CdPb2Sn2Te5 (space group #44) / LAK / average DOS within approximately ±0.2 eV of the Fermi level: 0.045 states/eV per atom
nickel diselenide (space group #164), biaxially strained by -2.4% in the (0001) plane / LDA / average DOS within approximately ±0.2 eV of the Fermi level: 0.544 states/eV per atom / ⟨v_F⟩: 4.941 10⁵ m/s
TiCuGe (space group #129), with the lattice vectors of ZrCuGe / HSE06 / average DOS within approximately ±0.2 eV of the Fermi level: 0.427 states/eV per atom
NbRuRhPt (space group #47), with the lattice vectors of MoRuRhPt / PBEsol / average DOS within approximately ±0.2 eV of the Fermi level: 0.508 states/eV per atom / ⟨v_F⟩: 5.438 10⁵ m/s / free-carrier plasma energy averaged over all directions: 5.661 eV / direction-averaged ρλ: 9.846 10⁻¹⁶ Ω m²